DFT results

Within r²SCAN, an O atom (neighbours Ga at 1.80 Å (which has 4 O), Ga at 1.88 Å (4 O), Zn at 1.95 Å (5 O)) in a-GaZnO (Ga:Zn = 1:1) (quenched, defect-free, sample ID 4) (remark: not checked against measurements; a learned potential made the glass) is found to have a ΔEB(O 1s, initial state) with respect to the pristine-film O average of -0.05 eV. Within HSE06 on r2SCAN+rVV10 geometries, polar orthorhombic Hf₀.₅Zr₀.₅O₂ (space group 29) with cation-site Pr at 6.25% and compensating O vacancies on 1.56% of the O sublattice (no applied stress, one SQS realization with cell contents Hf₁₅Zr₁₅Pr₂O₆₃) (remark: not checked against measurements; 4f levels left out) is found to have a calculated bandgap energy (counting any defect levels) of 4.93 eV. P in an interstitial position in 3C-SiC (charge state +1, free-carrier scattering neglected) was studied in PBEsol (partly with r2SCAN force constants) + T-matrix and Boltzmann transport (remark: the same calculation in r2SCAN missed its lab check on dopants that give free carriers; the defect's scattering is probably a little low; may not be converged in the phonon mesh; from a small supercell, whose images affect the defect strongly), where its κ_lat(300 K) at a defect concentration of 1×10¹⁷ cm⁻³ equals 480 W m⁻¹ K⁻¹, its κL at 300 K with 1 × 10¹⁸ defects/cm³ equals 456 W m⁻¹ K⁻¹, its lattice thermal conductivity (LTC) with 1 × 10^19 defects/cm^3 at T = 300 K equals 343 W m⁻¹ K⁻¹ and its κL at 300 K with 1 × 10²⁰ defects/cm³ equals 173 W m⁻¹ K⁻¹. Within r2SCAN+rVV10, initially bare α-Al2O3(1-102), after replacing 1.6 O per nm² by 2 Br each (1.22 nm² cell) (remark: a rebuilt layer, which a real surface needn't reach) is found to have a valence band edge of the top half of the slab, referenced to the vacuum level of -7.18 eV and a vacuum-referenced CBM projected on the upper half of the slab of -2.39 eV. A Be atom occupying an Al lattice site adjacent to a Zn atom occupying an Al lattice site in Al1 N1 (charge +1, spin 3/2, about Cs symmetry, nucleus: N with 3 Al at 1.89 Å, with the most spin) was studied in HSE (remark: a lower, rearranged state exists; a state with opposed spins is lower; the ground state is unsure), where its spin-up minus spin-down p occupation in the atom's PAW sphere equals 0.494 electrons. Within DD-RSH-CAM + a hydrogenic model with r2SCAN's band mass, interstitial Ag in cubic BAs in F-43m (remark: a lower state may be missing; less sure for a partly filled d or f shell; this method missed its lab check) is found to have a charge-state transition level (0/+) referenced to the VBM of 1.75 eV and a charge-state transition level (0/+) under the CBM of 0.05 eV. Within PBEsol ΔSCF on r2SCAN+rVV10 geometries, an N atom (in C2H6N; bonded to 2 C, and to Ta of the surface) of reacted Sn(NMe2)4 (split into C6H18N3Sn (on Ta) and C2H6N (on Ta)) on clean, distorted cubic TaN(100) surface (areal coverage of 0.65 per square nanometer) (remark: not checked against measurements; the thin slab distorts; the surface is metastable, as it has a lower form; the slab is probably too thin, so it may be 0.4 eV off; other products may be lower) is found to have a N 1s BE shift vs. N bonded to 2 C and Sn in Sn(NMe2)4(g) (WF of adsorbate-free surface added) of -1.72 eV. Within RPBE//r2SCAN+rVV10, the reaction Fe(NH3)* + 2 Cl* → Fe vacancy + FeCl2(NH3)(g) at a top Fe atom (originally bonded to 5 Cl) on FeCl2(10-14) (1.50 nm² cell) (remark: not checked against measurements; includes a rearrangement of the surface; its electronic state is in doubt; the vacancy's form may be peculiar to r2SCAN+rVV10) is found to have a ΔE_des of the etch product of -0.14 eV. Within r²SCAN, a Ge atom occupying a Si lattice site adjacent to F in an interstitial position in α-quartz SiO₂ (lowest-energy structure taken separately for each charge) (remark: not checked against measurements) is found to have a minimum eigenvalue of the elastic dipole tensor P(q = -1), electron chemical potential at the VBM (positive for a defect that expands the host) of 0.5 eV, a middle of the three eigenvalues of the elastic dipole P, charge state q = -1, Fermi level pinned at the VBM, P > 0 for expansion of 5.6 eV and a largest principal value of the elastic dipole tensor in charge state -1 with the Fermi level at the VBM (positive for lattice expansion) of 9.4 eV. A Mg atom occupying a Ga lattice site adjacent to H in an interstitial position in Ga1 P1 (charge -1, spin 1/2, about Cs symmetry, nucleus: Ga with 4 P at 2.35 to 2.36 Å, 3.87 Å from the atom with the most spin) was studied in DD-PBE0 on HSE06 geometries (remark: this charge is never the stable one), where its net spin within the atom's Voronoi cell equals 0.026 electrons. A Ga atom (bonded to 5 O; 3.86 Å from the defect) at interstitial H (charge -1; as H on metal; nearest metals Ga at 1.6 Å, Zn at 2.0 Å, Ga at 3.1 Å, Zn at 3.1 Å and Zn at 3.2 Å) in a-GaZnO (Ga:Zn = 5:1) was studied in LAK on r2SCAN geometries (remark: such values missed their lab check; a learned potential made the glass; usually not the lowest form at this charge; includes a lasting rearrangement of the glass), where its quadrupole interaction constant C_Q of the ⁷¹Ga nucleus equals 12.1 MHz. Within LAK on r2SCAN geometries, an O atom (of a hydroxyl; neighbours Ga at 1.92 Å (which has 4 O), Zn at 2.03 Å (4 O), Zn at 2.25 Å (5 O); H at 0.982 Å; 0.98 Å from the defect) at an O vacancy holding two H (charge +2; as one H on metal and a hydroxyl; the missing O was bonded to 4 Zn; nearest metals Zn at 1.8 Å, Zn at 1.9 Å, Zn at 2.1 Å, Zn at 2.4 Å and Zn at 3.4 Å) in a-GaZnO (Ga:Zn = 1:2) (remark: such values missed their lab check; a learned potential made the glass) is found to have a ¹⁷O quadrupole coupling C_Q (eQV_zz/h) of -5.74 MHz and an EFG asymmetry parameter η of 0.52. A Na atom occupying a Mg lattice site adjacent to a Ti atom occupying a Mg lattice site in Mg1 O1 (charge -1, spin 1, about C2v symmetry, nucleus: O with 6 Mg at 2.08 to 2.13 Å, 4.72 Å from the atom with the most spin, mean of 4 alike) was studied in DD-PBE0 on HSE06 geometries, where its ¹⁷O A_iso equals -0.25 MHz, its electron–nuclear dipolar coupling constant T for ¹⁷O (A∥ = A_iso + 2T) equals -0.12 MHz, its eQV_zz/h at the ¹⁷O nucleus equals 0.23 MHz and its net spin within the atom's Voronoi cell equals 0.001 electrons. Within ωB97X-D3(BJ), the gas-phase ligand exchange MoCp2Cl2 + SiH3N(CH3)2 → Mo(N(CH3)2)Cp2Cl + SiH3Cl is found to have a ΔrS(298 K, 1 bar) of -34.1 J/(mol K) and a zero-point energy difference (products minus reactants) of -1.5 kJ mol⁻¹. Within optB88-vdW//rev-vdW-DF2, the reaction H2* → 2 H* on Al/Sc-terminated Al3Sc(111) precovered with 4.3 N(CH3)2 per nm² (1.16 nm² cell) (remark: the same calculation in rev-vdW-DF2 missed its lab check on clean surfaces' barriers) is found to have an activation energy from the adsorbed reactant of 0.58 eV, a reverse Ea relative to isolated adsorbed products of 0.85 eV and a TS energy vs. gas-phase reactant of 0.25 eV. Zn diffusion by exchange with a vacancy in Ir1 Si1 in Pnma, orthorhombic (Si-substitutional, in a pair with V_Si, axes chosen so that c > a > b) was studied in PBEsol on r2SCAN geometries (remark: not checked against measurements; activation energies built on it missed their lab check), where its migration energy along [010] equals 0.98 eV, its upper-bound activation energy for migration in three dimensions equals 1.72 eV and its highest transition-state energy among the impurity hops, referenced to the ground-state impurity–vacancy complex equals 0.53 eV. A Mn atom occupying a Si lattice site in sinoite (Si₂N₂O) (charge -1, spin 2, about C1 symmetry, nucleus: O with 1 Si at 1.60 Å and 1 Mn at 1.81 Å, 1.81 Å from the atom with the most spin) was studied in HSE, where its spin-up minus spin-down p occupation in the atom's PAW sphere equals 0.038 electrons. A Pb atom occupying a Zn lattice site in ordered Mg₀.₅Zn₀.₅Se in P-4m2, tetragonal (chemically ordered alloy) was studied in HSE (remark: spin-orbit coupling matters here, and is left out; the host's gap may be too narrow), where its charge-state transition level (+/2+) referenced to the VBM equals 0.54 eV, its charge-state transition level (+/2+) under the CBM equals 2.40 eV, its charge-state transition level (0/+) referenced to the VBM equals 1.06 eV and its charge-state transition level (0/+) under the CBM equals 1.88 eV. Within rev-vdW-DF2 on r2SCAN+rVV10 geometries, the reaction Nb-O + HF → Nb-F + H-O of one molecule with one Nb-O bond in Nb₂O₅ glass (lowest-lying among such bonds considered) (remark: the same calculation in r2SCAN+rVV10 missed its lab check on reaction energies; a learned potential made the glass; the search is unsure in glasses with a metal; the attacked bond doesn't fully break) is found to have a ΔrE relative to the infinitely separated molecule and glass, negative if exoergic of -1.37 eV. Vanadium (V, which isn't a vacancy) on Ti's site in anatase TiO2 in I41/amd (net spin 1 μB at charge +2 and 0 μB at charge +1) was studied in r²SCAN (remark: the same atoms are lower as another defect; one charge would lose its carrier to a band; from an extrapolated curve; such values missed their lab check), where its relaxation energy in charge state +2, from the equilibrium geometry of charge state +1 equals 0.71 eV and its SHR in charge state +2, from the geometry of charge state +1 equals 16. A Rh atom occupying a Zn lattice site in ordered Mg₀.₅Zn₀.₅O in Pmc2₁, orthorhombic (chemically ordered alloy) was studied in r²SCAN, where its Rh–O nearest-neighbour bond length for charge +3 equals 1.85 Å, its off-centre displacement of the Rh atom at charge +3 equals 0.30 Å, its Rh–O nearest-neighbour bond length for charge +2 equals 1.94 Å, its off-centre displacement of the Rh atom at charge +2 equals 0.32 Å, its Rh–O nearest-neighbour bond length for charge +1 equals 2.05 Å and its off-centre displacement of the Rh atom at charge +1 equals 0.29 Å. the gas-phase ligand exchange MoOCl4 + Al(N(CH3)2)3 → MoO(N(CH3)2)Cl3 + Al(N(CH3)2)2Cl was studied in ωB97X-D3(BJ), where its ΔrS(298 K, 1 bar) equals 30.4 J/(mol K) and its zero-point energy difference (products minus reactants) equals 1.4 kJ mol⁻¹. the entrance-channel complex of the gas-phase Ru(CH₃)F₄ + Al(CH₃)₃ → Ru(CH₃)₂F₃ + Al(CH₃)₂F exchange reaction (spin multiplicity 4) was studied in ωB97X-D3(BJ), where its Al–F separation for the bond created by the reaction equals 1.74 Å and its Al–F Mayer BO (bond made in the reaction) equals 0.73. Within PBEsol on r2SCAN geometries, interstitial Co in Si-rich a-SiN:H (13 at.% H) (net charge +1, Fermi energy at midgap, cell average over ground-state sites) (remark: not checked against measurements; the glass is a bond-switching model; the glass settled further in some cells; this method may prefer other sites) is found to have a solution energy relative to bulk Co of 1.43 eV and a solution energy referenced to the isolated Co atom of -4.39 eV.